Calculated properties

C5H4N2O2 (P2_1/m, No. 11), uniaxially strained by -1% along [010] / rVV10 (remark: doubtful) / electron effective mass 2.96 m₀
Cu1 Pt8 (I4/mmm, No. 139) / EAM (force field) / lowest Γ-point phonon frequency excluding acoustic modes (imaginary reported as negative) 83.04 cm⁻¹
In1 Pu2 Rh2 (P4/mbm, No. 127), uniaxially strained by +0.8% along [100] / DFT-HSE06 / N(E) within ~0.2 eV of EF 0.448 states/eV per atom / spin polarization P close to the Fermi level 19.84 % / highest spin moment of any atom 4.691 μ_B
Fe1 Ni1 Pt2 (P4/mmm, No. 123), +1.5% (001) biaxial strain / HISS / computed E_gap 0.00 eV